Calculated properties

Formula  Case  Functional  Remark  Result
SiC (4H polytype, (0001) surface, one H bound to each top Si)  reaction Si-H* + HfCl4 → Si-Cl* + HfHCl3, 0.98 nm² supercell  HSE06-D3(BJ)//r²SCAN+rVV10  not checked against measurements; on the hexagonally stacked one of this polytype's two terraces; other bonds change too  ΔEr for forming the adsorbed products from the non-interacting reactants 0.41 eV; net reaction energy with reactants and products at infinite separation 0.94 eV; desorption energy E_des of the gas-phase product 0.53 eV
elementary step CH2CHCC* + * → CHCHCC* + H* on Mo(321)  -  RPBE//rev-vdW-DF2  not checked against measurements  ΔE_rxn (species adsorbed separately) -0.35 eV
decomposition of CH3CH2CH2* into CH3CH2CH* and H* over Si/Ti-terminated TiSi2(131) in the C54 phase (lattice constants ordered a < b < c)  -  RPBE//rev-vdW-DF2  not checked against measurements  ΔE_rxn (species adsorbed separately) 0.12 eV
Rh(CH3)(CO)2* + H* -> Rh(CO)2* + CH4* on Rh (111)  -  r²SCAN+rVV10//rev-vdW-DF2  this method puts whole depositions too far uphill; the slab's lower magnetic state isn't used  ΔE_rxn (species adsorbed separately) 0.03 eV
reaction Mo(N(CH3)2)* → Mo(CH3NCH2)* + H* on Si-terminated Mo3Si(110)  -  rev-vdW-DF2  this method puts whole depositions too far uphill  ΔE_rxn (species adsorbed separately) 0.37 eV
elementary step CHCHCHCHCHC* + * → CHCHCCHCHC* + H* on Ni(111)  -  rev-vdW-DF2  not checked against measurements  ΔE_rxn (species adsorbed separately) 0.07 eV
clean tungsten (110) surface  reaction [C4H10O3P]H* + Hf(NEtMe)4 → [C4H10O3P]Hf(NEtMe)3* + HNEtMe (Hf(NEtMe)4 = tetrakis(ethylmethylamido)hafnium) at a full inhibitor layer of butylphosphonic acid (bound by BuPO3H2 → PC4H10O3* + ½ H2; 5.4 per nm²), less one molecule per cell,, 1.48 nm² supercell  rev-vdW-DF2//r²SCAN+rVV10  not checked against measurements; a chelated product may be lower; a product has no bond to the surface, and might desorb; the reference layer relaxed to a lower form  ΔEr for forming the adsorbed products from the non-interacting reactants 0.48 eV
the reaction SiI2* → SiI* + I* on Si-terminated CoSi2(111)  -  optB88-vdW//rev-vdW-DF2  not checked against measurements  ΔE_rxn (species adsorbed separately) -0.21 eV
surface step cyclo[C(CH2CH3)(SiH2)CHCHCHCH]* → cyclo[C(CH2CH3)(SiH)CHCHCHCH]* + H* on the Ru/Si-terminated CsCl-type RuSi(110) surface  -  r²SCAN+rVV10//rev-vdW-DF2  not checked against measurements  ΔE_rxn (species adsorbed separately) 0.20 eV
elementary step BH3* + * → BH2* + H* on Ru(10-15)  -  optB88-vdW//rev-vdW-DF2  not checked against measurements  ΔE_rxn (species adsorbed separately) -0.43 eV
hydroxylated monoclinic ZrO2(-111), with 4.5 bridging OH per nm²  reaction Zr(NMe2)4 → Zr(NMe2)3* + NMe2* (with further changes of bonds; Zr(NMe2)4 = tetrakis(dimethylamido)zirconium), 1.33 nm² cell  HSE06-D3(BJ)//r²SCAN+rVV10  not checked against measurements; other bonds change too  ΔEr for forming the adsorbed products from the non-interacting reactants -4.59 eV
CCCCC* fragmentation step giving CCC* + C2* on a CoSi(100) slab with an Co/Si mixed termination  -  optB88-vdW//rev-vdW-DF2  not checked against measurements  ΔE_rxn (species adsorbed separately) -0.02 eV
otherwise H-covered Si(001)-2×1, with its top layer of Ge  reaction Cl* + H* → HCl(g) (recombinative desorption; both atoms leave one Ge atom) with both atoms from the first of two neighbouring top atoms that aren't dimerised (GeH-Cl and GeH-H), 2.36 nm² cell  RPBE//r²SCAN+rVV10  not checked against measurements  energy change of reaction, final state = separated products 0.81 eV; reaction energy with products still adsorbed 0.75 eV; desorption energy E_des (gaseous product) 0.07 eV
the reaction Al(C2H5)2(acac)* → Al(C2H5)2* + acac* on Al-terminated RuAl(100)  acac: acetylacetonate  r²SCAN+rVV10//rev-vdW-DF2  this method puts whole depositions too far uphill  ΔE_rxn (species adsorbed separately) 1.78 eV
amorphous Si3N4 with 4.3 NH2 and 4.3 NH per nm²  reaction [C5H7O2]* + Mo(MeCp)(CO)2(NO) → [C5H7O2]Mo(MeCp)(CO)(NO)* + CO (Mo(MeCp)(CO)2(NO) = dicarbonyl(methylcyclopentadienyl)(nitrosyl)molybdenum) at a full inhibitor layer of acetylacetone (enol) (bound by Hacac + NH2* → C5H7O2* + NH3; 3.4 per nm²), 1.16 nm² cell  HSE06-D3(BJ)//r²SCAN+rVV10  not checked against measurements; its edge-sharing tetrahedra may be unusually reactive; one patch of a glass that a learned potential made; the slab has a lower form  ΔEr for forming the adsorbed products from the non-interacting reactants 0.48 eV; net reaction energy with reactants and products at infinite separation 0.61 eV
the reaction H2O* + O* → 2 OH* on Ni-terminated δ-Ni2Si(100) (axes b < a < c)  -  r²SCAN+rVV10//rev-vdW-DF2  not checked against measurements  ΔE_rxn (species adsorbed separately) -0.44 eV